First-principles data

| Formula | Space group | System | expt. | Theory | Calculated band gap [eV] |
|---|---|---|---|---|---|
| Cu₃Co | Cmmm | - | - | DFT (PBE) | 0.0 |
| SnCdZn2O4 | Pm | - | - | HSE06@PBE | 1.0 |
| BiFeO₂S | P4mm | +3% uniaxial strain along [110] | - | DFT (PBE) | 0.9 |
| CuZn₂AlS₄ | I4̄2m | - | - | PW91 | 1.8 |
| ordered Ge₀.₂₅Si₀.₇₅ | P2₁/m | at 3 GPa | - | GW (G0W0@PBE) | 0.7 |
| Li₃Cu₃PAs | P3m1 | - | - | DFT (r2SCAN) | 0.0 |
| ordered PbZr₀.₅Ti₀.₅O₃ | P4mm | +0.8% biaxial strain in the (001) plane | - | TPSS | 1.8 |
| RbSrLaTeO₆ | F4̄3m | at 6 GPa | - | HSE06@PBE | 5.4 |
| ordered Si₂.₅Ge₀.₅C₂ | R3m | - | - | r2SCAN+SOC | 0.0 |
| titanium dioxide | Fm3̄m | on the lattice of ZrO2 | unstrained TiO2 (phase not stated): band gap = 3.22 eV | DFT (PBE) | 1.0 |
| Co₂HfSi₂ | I4/mmm | -4.5% biaxial strain in the (001) plane, other dimensions held | - | DFT (PBE) | 0.0 |
| NaYZr₂O₆ | Amm2 | at 3 GPa | - | HSE06@PBE | 5.0 |
| ZrTa₅C₆ | C2/m | - | - | PW91 | 0.0 |
| AuBr | Fm-3m | - | - | HSE03 | 0.0 |
| Cd3SeTe2 | P-3m1 | at 1 GPa | - | DFT-LDA | 0.0 |
| ordered Sn₀.₅Ge₀.₂₅Si₀.₂₅O₂ | R3m | - | - | HSE06@PBE | 4.4 |